Q: What does r2SCAN+D3(BJ) give for ScSbSe₃ [P2₁/m, #11] (-2% uniaxial strain parallel to [100]) (remark: without LO-TO splitting)?
A: The highest phonon wavenumber at q = 0 (without LO–TO splitting) is 269 1/cm.

Q: What does r2SCAN give for Au₃Zn₂ [I4/mmm, #139] (remark: without LO-TO splitting)?
A: The highest phonon wavenumber at q = 0 (without LO–TO splitting) is 165 1/cm.

Q: What does PBEsol give for MgCdZn [Imma, #74] (remark: without LO-TO splitting)?
A: The highest phonon wavenumber at q = 0 (without LO–TO splitting) is 247 1/cm.

Q: What does r2SCAN give for L12 Fe₃Ga [Pm-3m, #221] (under biaxial strain of -1% in the (001) plane) (remark: without LO-TO splitting)?
A: The highest phonon wavenumber at q = 0 (without LO–TO splitting) is 313 1/cm.